| Crystal | Space group | System | Method | Formation enthalpy [eV per atom] | experimental value |
|---|---|---|---|---|---|
| Mn-Fe-Co compound MnFeCo | I4mm, tetragonal | - | DFT-r2SCAN | -0.07 | - |
| KC12(PF6) | P-1, triclinic | - | r2SCAN+rVV10 | -1.18 | - |
| NdVAsO | P4/nmm, tetragonal | - | DFT-r2SCAN | -2.06 | - |
| magnesium titanium oxide MgTi3O4 | P-1, triclinic | - | r2SCAN+U | -2.69 | - |
| cobalt niobium telluride Co2NbTe6 | P63/mcm, hexagonal | - | r2SCAN+rVV10 | -0.15 | - |
| Te | R32 | no spin | r2SCAN+rVV10 | 0.14 | Te (amorphous): formation enthalpy = 2.7 kcal/mol (298 K, amorphous precipitate) |
| ScTiSbO6 | P-31c, trigonal | - | r2SCAN+rVV10 | -2.82 | - |
| thallium magnesium palladium oxide Tl6Mg5PdO16 | P2/m, monoclinic | - | r2SCANh | -1.51 | - |
| chromium ruthenium antimonide Cr2RuSb6 | Pmn21, orthorhombic | - | r2SCAN+rVV10 | -0.15 | - |
| Hf2TaC2N | P-3m1 | - | DFT-r2SCAN | -1.27 | - |
| Nb2Mn | P42/mnm | - | DFT-r2SCAN | -0.02 | - |
| cobalt aluminum boride CoAlB | Pmmm, orthorhombic | - | DFT-r2SCAN | -0.25 | - |